Simulation summary

## tetragonal FeNi2 intermetallic (I4/mmm)
r²SCAN results
site moments (Fe): 2.97 μB
site moments (Ni): 0.75 μB